DFT results

## HfZrO₄ [P2₁], point defect K_Hf, an ordered alloy
HSE06 hybrid DFT results
closest potassium–oxygen distance, charge state -3: 2.29 Å
K dopant offset from the lattice site at q = -3: 0.10 Å

## ferroelectric LiNbO₃, point defect K_Li
r2SCAN meta-GGA results
remark: this charge state isn't settled
closest potassium–oxygen distance, charge state -1: 2.30 Å
K dopant offset from the lattice site at q = -1: 0.52 Å

## C-type Dy₂O₃, point defect Kᵢ
DD-RSH-CAM results
closest potassium–oxygen distance, charge state +1: 2.44 Å
closest potassium–oxygen distance, charge state 0: 2.41 Å

## Aurivillius-phase SrBi₂Ta₂O₉ [Cmc2₁], point defect Kᵢ
HSE06 hybrid DFT results
closest potassium–oxygen distance, charge state +1: 2.54 Å

## tetragonal HfSiO₄ [I4₁/amd], point defect K_Hf
HSE06 hybrid DFT results
remark: this charge state isn't settled
closest potassium–oxygen distance, charge state -3: 2.31 Å
K dopant offset from the lattice site at q = -3: 0.00 Å

## tetragonal GeO₂, point defect Kᵢ
HSE06 hybrid DFT results
closest potassium–oxygen distance, charge state +1: 2.15 Å

## MgAl₂O₄ spinel, point defect K_Al
HSE06 hybrid DFT results
closest potassium–oxygen distance, charge state -1: 2.26 Å
K dopant offset from the lattice site at q = -1: 0.12 Å
closest potassium–oxygen distance, charge state -2: 2.33 Å
K dopant offset from the lattice site at q = -2: 0.01 Å